According to HSE06 on r²SCAN+rVV10 geometries, planar-constrained hexagonal h-AlN with 50% of the cations replaced by Cr (stress-free, Al$_{24}$Cr$_{24}$N$_{48}$ SQS supercell, one configuration) (remark: not checked against measurements; a structure wasn't relaxed in its final electronic state; an electronic state is unsure; a structure has almost no gap, so the k-mesh may be too coarse; sensitive to the k-mesh or electronic state) has a relative energy (wurtzite phase = 0) of -49.8 meV per formula unit.
According to r²SCAN+rVV10, rock salt AlN with B on 16.7% of the cation sites (stress-free, one quasi-random Al40B8N48 cell) (remark: this method missed its lab check) has a relative energy (wurtzite phase = 0) of 406.4 meV per formula unit.
According to HSE06 on r²SCAN+rVV10 geometries, zinc blende AlN with Zn on 12.5% of the cation sites and Mo on 4.17% of the cation sites (stress-free, one quasi-random Al40Zn6Mo2N48 cell) (remark: not checked against measurements) has a relative energy (wurtzite phase = 0) of 32.4 meV per formula unit.
According to r²SCAN, (Zn, Hf) co-doped layered hexagonal AlN with 12.5% Zn and 12.5% Hf on the cation sites, layers held flat (stress-free, Al$_{36}$Zn$_6$Hf$_6$N$_{48}$ SQS supercell, one configuration) (remark: not checked against measurements) has a relative energy (wurtzite phase = 0) of 174.7 meV per formula unit.